First-principles data

With r2SCAN+rVV10, we obtain for ScPdBiSe3 in No. 11 an effective mass mn* for electrons 18° away from the a axis of 0.28 m₀, an electron effective mass along the b axis of 0.91 m₀ and an electron effective mass me* at 18° from the (001) normal of 1.9 m₀.
Calculations on InTi2I6 in C2 with r2SCAN+U+rVV10 yield a hull distance of 54 meV/atom, a ρ of 4.67 g cm⁻³ and an energy of formation including the spin-orbit interaction of -0.804 eV atom⁻¹.